[DFT-r2SCAN] trigonal TiHg2Cu3 in No. 164: density = 11.59 g/cm³, mean distance to the nearest neighbour = 2.670 Å, lattice constant a = 4.404 Å, lattice constant c = 5.459 Å, mean distance from the Ti site to its 14 nearest neighbours = 2.867 Å
[DFT-r2SCAN] rhombohedral PbSi3Ge4 in No. 160: density = 5.117 g/cm³, mean distance to the nearest neighbour = 2.433 Å, lattice constant a = 4.039 Å, lattice constant c = 40.11 Å, mean distance from the Pb site to its 4 nearest neighbours = 2.639 Å